Relaxed structures from a DFT study of C on Si's site near the interface of nitrided SiO2 on the polar faces of 4H-SiC

They can include metastable forms and reference structures, such as a clean host or a free molecule. Learned potentials proposed many of the starting structures, and made any amorphous part.

A periodic cell (C167H6N26O124Si243, charge +2), relaxed in HSE06:
566
Lattice="10.6704 11.089 0 -11.524 11.089 0 -0.4669 -0.38 26.8402" pbc="T T T"
O -5.479 16.959 0.417
C -3.521 11.742 0.555
C 7.579 11.839 0.56
C 3.347 7.304 0.717
C 0.23 7.947 0.682
C -9.49 13.139 0.728
C 1.611 13.151 0.728
C 2.862 18.384 0.71
C -0.239 19.034 0.684
C -0.947 2.959 0.81
C -4.759 6.524 0.763
C -1.387 14.012 0.814
C 1.235 5.067 0.872
C 6.438 6.997 0.85
N -2.708 8.773 0.906
N 8.429 8.89 0.896
N -5.684 9.547 0.895
N 5.405 9.706 0.89
N -0.542 10.966 0.917
N 10.569 11.001 0.914
N 4.581 12.52 0.948
C 0.794 16.146 0.876
N -1.834 5.831 1.021
N -8.646 10.24 0.962
N 2.462 10.264 0.958
N -6.517 12.422 0.952
N -4.411 14.583 0.971
N 6.681 14.72 0.987
N -7.378 15.27 0.974
N 3.769 15.393 0.996
N -2.279 16.92 1.009
Si -6.068 7.846 1.316
Si 1.998 8.566 1.349
Si -1.041 9.283 1.311
Si -3.982 9.978 1.278
Si 7.13 10.098 1.287
Si -1.788 12.204 1.331
Si 9.323 12.254 1.329
Si 1.569 19.634 1.349
Si -1.429 20.432 1.321
Si 0.78 3.34 1.444
Si 2.959 5.502 1.441
Si -3.045 7.073 1.421
Si 4.967 8.088 1.37
Si -6.954 10.723 1.393
Si 4.124 10.85 1.399
Si -9.932 11.414 1.382
Si 1.151 11.421 1.385
Si -4.826 12.892 1.375
Si 6.263 13.03 1.373
Si -7.79 13.599 1.405
Si 3.33 13.711 1.39
Si 0.346 14.417 1.44
Si -2.736 15.198 1.444
Si -5.74 15.587 1.412
Si 2.522 16.615 1.447
Si -3.306 18.297 1.423
Si -2.309 4.151 1.45
Si -0.149 6.255 1.48
Si 5.421 15.882 1.457
Si -0.566 17.335 1.48
C -6.103 7.769 3.221
C 5.002 7.813 3.23
C 2.002 8.502 3.236
C -0.964 9.236 3.218
C -3.963 10.018 3.2
C 7.139 10.055 3.197
C -1.838 12.217 3.226
C 9.269 12.236 3.225
C -5.659 15.927 3.229
C 1.563 19.584 3.242
C -1.385 20.342 3.223
C 0.758 3.339 3.303
C -2.257 4.094 3.311
C 2.896 5.564 3.293
C -0.109 6.291 3.325
C -3.114 7.054 3.291
C -6.953 10.718 3.273
C 4.139 10.761 3.274
C -9.936 11.471 3.265
C 1.154 11.472 3.266
C -4.81 12.922 3.257
C 6.289 12.961 3.256
C -7.807 13.661 3.282
C 3.285 13.695 3.278
C 0.321 14.424 3.302
C -2.692 15.173 3.296
C 5.433 15.923 3.317
C 2.455 16.658 3.31
C -0.545 17.377 3.324
C -3.541 18.168 3.271
Si 0.311 1.611 3.901
Si 2.462 3.825 3.926
Si -0.542 4.566 3.934
Si -3.536 5.331 3.938
Si 4.588 6.071 3.89
Si 1.597 6.79 3.917
Si -1.405 7.538 3.917
Si -4.396 8.291 3.879
Si 6.713 8.332 3.88
Si -7.387 8.996 3.886
Si 3.695 9.041 3.897
Si 0.721 9.744 3.887
Si -2.257 10.48 3.86
Si 8.852 10.505 3.863
Si -5.246 11.209 3.903
Si 5.851 11.253 3.899
Si -8.23 11.943 3.921
Si 2.854 11.98 3.917
Si -0.127 12.695 3.9
Si -3.114 13.431 3.9
Si 7.987 13.453 3.905
Si -6.092 14.158 3.901
Si 5.001 14.19 3.916
Si 2.026 14.927 3.931
Si -0.972 15.649 3.931
Si -3.958 16.419 3.9
Si 4.158 17.152 3.926
Si 1.169 17.878 3.925
Si -1.809 18.64 3.92
Si 0.308 20.833 3.895
C 0.307 1.611 5.785
C 2.454 3.837 5.799
C -0.543 4.572 5.806
C -3.538 5.326 5.811
C 4.591 6.068 5.772
C 1.595 6.794 5.798
C -1.406 7.538 5.797
C -4.401 8.281 5.78
C 6.702 8.293 5.771
C -7.387 9.001 5.786
C 3.712 9.014 5.784
C 0.729 9.738 5.777
C -2.26 10.479 5.76
C 8.841 10.487 5.759
C -5.248 11.223 5.793
C 5.852 11.235 5.79
C -8.229 11.96 5.802
C 2.862 11.97 5.8
C -0.127 12.698 5.784
C -3.111 13.441 5.784
C 7.989 13.444 5.79
C -6.085 14.19 5.779
C 5.006 14.187 5.798
C 2.019 14.928 5.807
C -0.977 15.66 5.802
C -3.968 16.42 5.778
C 4.153 17.152 5.805
C 1.16 17.882 5.807
C -1.834 18.631 5.794
C 0.304 20.828 5.783
Si 0.74 3.338 6.415
Si -2.261 4.088 6.414
Si 2.883 5.566 6.412
Si -0.124 6.307 6.414
Si -3.116 7.05 6.427
Si -6.101 7.782 6.43
Si 4.999 7.79 6.416
Si 2.007 8.516 6.43
Si -0.979 9.258 6.418
Si -3.966 9.995 6.417
Si 7.134 10.01 6.415
Si -6.954 10.724 6.428
Si 4.143 10.741 6.425
Si -9.939 11.461 6.411
Si 1.154 11.462 6.407
Si -1.833 12.197 6.399
Si 9.268 12.206 6.402
Si -4.814 12.947 6.419
Si 6.283 12.957 6.426
Si -7.792 13.69 6.414
Si 3.301 13.697 6.423
Si 0.309 14.426 6.416
Si -2.692 15.175 6.402
Si -5.667 15.918 6.416
Si 5.427 15.916 6.433
Si 2.45 16.654 6.427
Si -0.553 17.393 6.417
Si -3.543 18.142 6.417
Si 1.582 19.602 6.436
Si -1.403 20.354 6.419
C -1.405 1.106 8.274
C 0.74 3.339 8.289
C -2.268 4.092 8.28
C -5.249 4.824 8.316
C 2.884 5.566 8.285
C -0.13 6.312 8.285
C -3.115 7.046 8.314
C -6.105 7.778 8.316
C 4.994 7.78 8.3
C -9.092 8.512 8.327
C 2.007 8.514 8.319
C -0.977 9.262 8.306
C -3.97 9.994 8.304
C 7.128 9.998 8.3
C -6.957 10.725 8.316
C 4.14 10.731 8.312
C -9.939 11.454 8.283
C 1.156 11.456 8.28
C -1.836 12.194 8.272
C -4.819 12.953 8.302
C 6.281 12.955 8.309
C -7.786 13.694 8.286
C 3.306 13.697 8.295
C 0.307 14.429 8.291
C -2.7 15.182 8.27
C -5.674 15.914 8.298
C 2.451 16.654 8.3
C -0.562 17.4 8.287
C -3.542 18.135 8.303
C -1.404 20.351 8.306
Si -1.003 2.841 8.866
Si -3.965 3.596 8.94
Si 1.167 5.099 8.886
Si -1.827 5.807 8.934
Si -2.684 8.773 8.943
Si 5.421 9.498 8.944
Si -11.64 10.986 8.938
Si -0.544 10.985 8.937
Si -3.538 11.718 8.934
Si 7.561 11.722 8.936
Si -6.526 12.454 8.941
Si 4.571 12.46 8.943
Si -9.486 13.169 8.887
Si 1.607 13.17 8.889
Si -1.434 13.929 8.863
Si -4.393 14.683 8.932
Si -7.377 15.418 8.943
Si 0.737 16.187 8.893
Si -2.257 16.895 8.932
Si -5.251 17.638 8.939
Si -3.111 19.863 8.938
Si -4.824 6.548 8.95
Si -7.809 7.28 8.965
Si 3.29 7.282 8.953
Si 0.292 8.024 8.952
Si -5.676 9.494 8.953
Si -8.667 10.235 8.962
Si 2.429 10.239 8.956
Si 3.717 15.419 8.955
Si -0.135 19.112 8.956
C -1.013 2.837 10.71
C 1.167 5.11 10.742
C -9.478 13.156 10.743
C 1.617 13.157 10.745
C -1.443 13.926 10.709
C -3.96 3.6 10.829
C -1.825 5.802 10.831
C -4.824 6.546 10.841
C -2.683 8.78 10.832
C -5.685 9.483 10.848
C 5.412 9.485 10.839
C -11.634 10.993 10.838
C -0.538 10.993 10.837
C -3.538 11.723 10.826
C 7.561 11.724 10.827
C -6.533 12.454 10.831
C 4.564 12.457 10.832
C -4.387 14.687 10.822
C -7.376 15.418 10.847
C 0.736 16.199 10.751
C -2.254 16.89 10.829
C -5.25 17.635 10.829
C -3.111 19.869 10.827
C -7.82 7.271 10.867
C 3.28 7.271 10.854
C 0.278 8.019 10.855
C -8.676 10.228 10.868
C 2.421 10.231 10.861
C 3.717 15.42 10.859
C -0.15 19.107 10.86
Si 0.732 3.336 11.138
Si 0.302 14.425 11.141
Si -1.39 1.146 11.434
Si -2.232 4.065 11.437
Si -3.108 7.049 11.435
Si 7.117 10.002 11.449
Si -1.818 12.234 11.434
Si -4.826 12.963 11.437
Si 6.271 12.964 11.439
Si -2.661 15.154 11.436
Si -3.536 18.138 11.431
Si -5.234 4.824 11.48
Si 2.845 5.541 11.482
Si -0.122 6.277 11.485
Si -6.114 7.752 11.499
Si 4.985 7.752 11.486
Si -9.116 8.495 11.493
Si 1.983 8.496 11.48
Si -0.981 9.282 11.474
Si -3.979 10 11.453
Si -6.959 10.725 11.464
Si 4.138 10.728 11.457
Si -9.936 11.485 11.504
Si 1.16 11.485 11.502
Si -7.82 13.69 11.457
Si 3.274 13.691 11.462
Si -5.66 15.912 11.471
Si 2.414 16.631 11.496
Si -0.551 17.366 11.492
Si -1.409 20.371 11.475
C 0.731 3.33 12.86
C 0.302 14.419 12.864
C -1.373 1.173 13.33
C -3.101 7.06 13.297
C -3.99 10.01 13.336
C 7.105 10.011 13.332
C 4.132 10.712 13.344
C -1.801 12.261 13.33
C -4.843 12.974 13.304
C 6.253 12.975 13.305
C -3.53 18.15 13.292
C -2.197 4.051 13.353
C -5.197 4.832 13.392
C 2.822 5.501 13.415
C -0.132 6.252 13.434
C -6.134 7.722 13.419
C 4.965 7.721 13.403
C -9.138 8.483 13.378
C 1.965 8.484 13.363
C -0.988 9.312 13.381
C -6.965 10.71 13.353
C -7.839 13.702 13.362
C 3.256 13.702 13.367
C -2.627 15.139 13.353
C -5.622 15.921 13.383
C 2.39 16.592 13.433
C -0.564 17.341 13.444
C -1.418 20.403 13.381
C -9.937 11.507 13.489
C 1.16 11.506 13.486
Si 0.355 1.843 13.885
Si -2.695 2.359 13.92
Si 2.207 3.737 13.874
Si -0.376 4.383 13.889
Si -3.438 5.333 13.918
Si -7.422 8.981 13.936
Si 3.681 8.982 13.918
Si -2.297 10.555 13.94
Si 8.797 10.556 13.936
Si -5.271 11.25 13.939
Si 5.823 11.252 13.937
Si -0.074 12.929 13.887
Si -3.122 13.446 13.922
Si 1.777 14.824 13.882
Si -0.806 15.471 13.893
Si -3.866 16.423 13.915
Si 4.548 5.961 14.043
Si -1.423 7.583 13.953
Si -4.401 8.265 13.967
Si 6.694 8.266 13.959
Si -8.193 11.979 13.999
Si 2.902 11.978 13.998
Si -6.106 14.217 13.979
Si 4.989 14.217 13.985
Si -1.855 18.675 13.956
Si -6.551 5.961 14.056
Si 1.563 6.731 14.067
Si -10.388 9.745 14.069
Si 0.716 9.742 14.061
Si 1.128 17.819 14.093
C 0.733 3.302 15.172
C 0.3 14.388 15.177
H -4.383 8.263 15.447
H 6.704 8.262 15.439
O -3.15 5.46 15.53
O 3.485 8.933 15.54
O -3.585 16.556 15.529
O -2.714 2.188 15.559
O -7.631 8.936 15.559
O -2.547 10.737 15.574
O 8.544 10.738 15.57
O -7.885 12.063 15.621
O 3.207 12.056 15.62
O -3.138 13.277 15.561
O 4.544 5.673 15.683
N -1.595 7.779 15.667
N -5.224 11.502 15.681
N 5.866 11.501 15.679
N -6.153 14.194 15.74
N 4.939 14.19 15.745
O 4.118 16.761 15.695
N -2.039 18.878 15.669
N 1.629 6.789 15.845
N 0.738 9.419 15.806
N 0.29 20.52 15.816
N 1.179 17.885 15.878
Si -3.603 11.84 16.184
Si 7.487 11.841 16.177
H 0.718 3.273 16.26
Si -8.99 8.439 16.292
Si 2.131 8.428 16.272
Si -6.467 12.556 16.277
Si 4.621 12.554 16.282
H 0.284 14.359 16.264
Si -2.115 6.321 16.423
Si -2.553 17.419 16.424
O -0.744 5.441 16.675
Si -0.613 8.771 16.691
Si -6.518 15.582 16.718
Si 4.577 15.578 16.728
O -1.187 16.54 16.692
Si -1.069 19.88 16.7
Si 0.605 6.248 17.15
Si 0.147 17.358 17.192
O -4.979 5.156 17.711
O 0.029 7.67 17.712
O -5.412 16.261 17.703
O -0.436 18.783 17.731
O -2.875 6.753 17.753
O -8.553 8.432 17.826
O 2.588 8.411 17.802
O -1.288 9.696 17.832
O -3.607 11.937 17.766
O 7.479 11.938 17.758
O -7.603 15.017 17.828
O 3.479 15.014 17.827
O -3.307 17.849 17.761
O -1.757 20.805 17.841
O -6.615 12.605 17.895
O 4.465 12.603 17.899
Si -4.221 6.323 18.522
Si -4.659 17.427 18.517
O 1.145 5.639 18.58
O 0.632 16.753 18.647
O -5.14 7.646 18.7
O 5.954 7.663 18.709
Si -7.522 13.671 18.734
Si 3.556 13.671 18.741
O 0.279 0.673 18.847
O -0.173 11.758 18.886
O -8.998 13.073 18.97
O 2.079 13.062 18.968
Si -1.083 10.457 19.235
Si 10.002 10.497 19.23
Si 2.451 8.843 19.331
O -5.088 10.316 19.305
O 6.029 10.321 19.334
Si -3.906 11.429 19.256
Si 7.181 11.467 19.256
Si -8.656 8.847 19.364
O -9.037 10.418 19.405
O 2.042 10.403 19.352
Si -9.8 11.834 19.577
Si 1.289 11.819 19.581
Si -5.581 8.814 19.729
Si 5.516 8.828 19.739
O -2.541 10.777 19.777
O 8.563 10.867 19.799
O -3.658 5.774 19.929
O -4.118 16.875 19.934
Si 0.664 6.365 19.983
O -7.17 8.748 19.979
O 3.926 8.772 19.981
O -0.963 6.172 20.12
O 1.419 7.819 20.068
O -4.103 12.771 20.141
O 6.94 12.812 20.114
Si 0.195 17.483 20.064
O 0.965 18.932 20.106
O -6.885 13.879 20.205
O 4.175 13.886 20.211
O -1.451 17.345 20.259
O -0.375 9.803 20.584
O -0.821 20.941 20.587
Si -2.3 5.473 20.751
O -2.588 14.944 20.84
Si -2.782 16.563 20.781
O -2.181 3.844 20.881
O -4.895 8.449 21.138
O 6.171 8.435 21.165
O 1.03 11.921 21.194
O -10.094 11.983 21.179
Si -3.216 2.673 21.328
Si -3.574 13.746 21.324
O 1.192 5.653 21.359
O 0.719 16.757 21.423
Si -6.349 13.672 21.7
Si 4.674 13.717 21.729
Si -10.88 10.712 21.839
Si 0.232 10.654 21.845
O -4.941 14.448 21.888
O 6.1 14.471 21.888
O -2.524 6.082 22.226
O 7.743 10.22 22.231
O -3.471 10.386 22.17
O -6.063 12.148 22.156
O 5.011 12.182 22.163
O -3.2 17.021 22.296
Si 6.594 9.149 22.525
Si -4.485 9.182 22.494
O 8.131 12.828 22.474
O -2.85 12.888 22.493
O -7.464 14.229 22.739
O 3.524 14.222 22.733
O -0.54 0.104 22.808
O -9.829 9.939 22.805
O 1.287 9.885 22.827
O -0.97 11.111 22.8
Si 1.273 5.76 22.948
Si -2.53 11.381 23.006
Si 8.559 11.366 23.016
Si 0.79 16.875 23.025
O -5.762 9.802 23.26
O 5.362 9.848 23.285
O 2.373 6.856 23.433
O -3.769 8.122 23.429
O 1.84 4.345 23.474
Si -3.364 6.577 23.491
O 7.108 7.989 23.508
Si -6.216 11.313 23.535
Si 4.886 11.366 23.546
O 1.788 18.045 23.498
O 1.374 15.485 23.579
Si -3.928 17.579 23.579
O -4.687 5.671 23.703
O -0.069 6.122 23.743
O -0.64 17.182 23.736
O -7.778 11.332 23.858
O 3.327 11.325 23.881
O -5.326 16.608 23.931
Si 3.175 3.635 23.951
Si 2.733 14.754 24.027
Si -9.036 10.38 24.149
Si 2.099 10.341 24.155
C 5.021 5.789 24.327
O 4.674 7.014 24.495
O 4.206 4.846 24.62
O -6.554 7.285 24.618
O -2.89 11.073 24.573
O 8.193 11.091 24.588
Si -5.823 5.851 24.825
O -2.436 6.551 24.8
Si -8.134 7.537 24.793
Si 3.022 7.46 24.751
O 2.769 9.02 24.841
O -5.367 11.941 24.785
O 5.736 11.995 24.791
O 3.759 15.75 24.781
O -8.506 9.086 24.93
O -3.022 17.468 24.881
O 2.204 13.61 25.045
Si -0.957 6.065 25.1
O -9.964 11.274 25.119
O -8.816 13.697 25.089
Si -1.464 17.088 25.124
O 0.008 2.221 25.228
O 1.156 11.165 25.171
O -0.471 13.181 25.228
O -2.775 2.375 25.344
O -3.239 13.418 25.367
O -1.093 4.492 25.48
Si -3.908 11.916 25.519
Si 7.198 11.982 25.519
O -1.536 15.509 25.49
Si 1.469 1.687 25.697
Si 1.021 12.705 25.69
Si -1.327 2.933 25.836
Si -1.771 13.945 25.836
O 2.71 6.729 26.139
O -0.242 7.144 26.125
O 2.104 17.831 26.147
O -0.809 18.22 26.127
O -5.019 5.905 26.218
H 0.792 4.683 26.622
H 0.374 15.773 26.627
